Simulation summary

crystal; space group; theory; result
Cs3BiF6; P21/c; r²SCAN+SOC; "spin-splitting energy ΔE (VB) 0.00 meV; valence-band spin-splitting strength α_v 0.00 eV Å; spin-splitting energy ΔE (CB) 0.00 meV; spin-splitting coefficient α for conduction electrons 0.00 eV Å"
HfTiCoCu; F-43m; DFT (r2SCAN); "reflectance at a wavelength of 450 nm 35 %; reflectance at a wavelength of 550 nm 43 %; reflectance at a wavelength of 633 nm 47 %; reflectance at a wavelength of 650 nm 47 %"
La3AsTe6; Cmc21; r²SCAN+rVV10; "number of 5d electrons per lanthanum atom in filled states 1.9; band center ε_5d − E_VBM of occupied La states -2.51 eV; number of 4f electrons per lanthanum atom in filled states 0.2; band center ε_4f − E_VBM of occupied La states -1.11 eV; number of 4s electrons per arsenic atom in filled states 1.9; band center ε_4s − E_VBM of occupied As states -10.73 eV"
Ti4RhPt3; Pm; DFT (r2SCAN); DOS at E_F 0.59 per eV per atom
LaPd3Ge2; P63/mmc; DFT (r2SCAN); "optical absorption per unit volume of a small spherical particle in water between 400 and 700 nm 23 μm²/μm³; optical absorption per unit volume of a small spherical particle in water between 700 and 1350 nm 5.9 μm²/μm³"
Ru3Ir5; I-4m2; DFT (r2SCAN); "ε_1 at 633 nm -25; optical dielectric constant (imaginary part, 633 nm) 43"
BaV2P2; I4/mmm; DFT (r2SCAN); "CIELAB lightness L* 66; CIELAB red-green coordinate a* 5; CIELAB b* -2; CIELAB chroma C* 5"
Ce5AgSn3; P63/mcm; DFT (r2SCAN); DOS at E_F 0.71 per eV per atom
La6AgAl; I4/mmm; DFT (r2SCAN); "CIELAB lightness L* 87; CIELAB red-green coordinate a* -3; CIELAB b* 3; CIELAB chroma C* 4"
K3Tl4InBr8; R-3m; r²SCAN+rVV10 shifted to the HSE06 gap; "refractive index perpendicular to the c axis at 589 nm 2.11; n (E ∥ c, λ = 589 nm) 2.12"
CaLaPd2P2; P-3m1; DFT (r2SCAN); DOS at E_F 0.22 per eV per atom
AgGa8Al6; P-3; DFT (r2SCAN); "number of 4d electrons per silver atom in filled states 9.7; centre of gravity of the occupied Ag 4d states with respect to the Fermi energy -5.79 eV; number of 4s electrons per gallium atom in filled states 1.1; centre of gravity of the occupied Ga 4s states with respect to the Fermi energy -5.97 eV; number of 4p electrons per gallium atom in filled states 2.0; centre of gravity of the occupied Ga 4p states with respect to the Fermi energy -3.97 eV"
CsF5; P63/mmc; DFT (r2SCAN); "number of 5p electrons per cesium atom in filled states 6.0; band center ε_5p − E_VBM of occupied Cs states -4.57 eV; number of 2p electrons per fluorine atom in filled states 5.1; band center ε_2p − E_VBM of occupied F states -2.87 eV"
AlP3N3HBr4Cl6; P-1; r²SCAN+rVV10; "convex hull distance ΔE_hull 13 meV/atom; cohesive energy 3.35 eV atom⁻¹; ρ 2.62 g cm⁻³"
K3LaTb2Se6; C2/m; r²SCAN+rVV10; VB1–VB2 splitting 0.00 eV
Na2Zn(CO3)2; R-3; DFT (r2SCAN); "Zn quadrupolar coupling magnitude 0.055 MHz; highest Zn NQR frequency 0.016 MHz; C-site V_zz 3.07 ×10²¹ V/m²; asymmetry parameter of the electric field gradient at C 0.00; O-site V_zz -12.9 ×10²¹ V/m²; asymmetry parameter of the electric field gradient at O 0.99"
KVOF3; C2/m; r²SCAN+U; "mean Bader charge on potassium atoms 0.91 e; mean Bader charge on vanadium atoms 2.23 e; mean Bader charge on oxygen atoms -0.87 e; mean Bader charge on fluorine atoms -0.76 e"
Co2BeGe; Fm-3m; DFT (r2SCAN); "CIELAB lightness L* 76; CIELAB red-green coordinate a* 0.00; CIELAB b* 2; CIELAB chroma C* 2"
MgZr5In3; P63/mcm; DFT (r2SCAN); "reflectance at a wavelength of 450 nm 52 %; reflectance at a wavelength of 550 nm 51 %; reflectance at a wavelength of 633 nm 52 %; reflectance at a wavelength of 650 nm 53 %"
Mg14ZnSb; Amm2; DFT (r2SCAN); "imaginary dielectric function ε_2 (interband only) at 3 eV 4.3; imaginary dielectric function ε_2 (interband only) at 5 eV 0.96"
Nb5Si3 (pentaniobium trisilicide); P63/mcm; DFT (r2SCAN); "closest Nb–Si contact distance 2.60 Å; nearest-neighbour Nb–Nb distance 2.62 Å"
KTmS2; R-3m; DFT (r2SCAN); "B/G 1.52; compressional wave velocity 4.56 km/s; shear sound velocity 2.70 km/s; average sound velocity 2.99 km/s; θ_D 304 K; lower limit of lattice thermal conductivity 0.65 W/m·K"
TiPd6Al2; C2/m; DFT (r2SCAN); calculated electronic band gap 0.00 eV
C4H4N6O5; P21/c; r²SCAN+rVV10; "number of 2p electrons per nitrogen atom in filled states 2.9; band center ε_2p − E_VBM of occupied N states -6.62 eV"